crystal & system & functional & shortest Bi–Si bond length, q = +2 [Å] & off-centre displacement of the Bi atom at charge +2 [Å] & shortest Bi–Si bond length, q = +1 [Å] & off-centre displacement of the Bi atom at charge +1 [Å] \\
\hline
beta-silicon carbide & Bi substitutional on C (Bi$_{C}$) & r2SCAN & 2.35 & 0.03 & 2.35 & 0.00 \\